Computed values

r2SCAN meta-GGA predicts that Ta2Te5Se3 in Pm has an average distance between Te and its 5 nearest neighbours of 3.006 Å and an average distance between Se and its 5 nearest neighbours of 2.897 Å.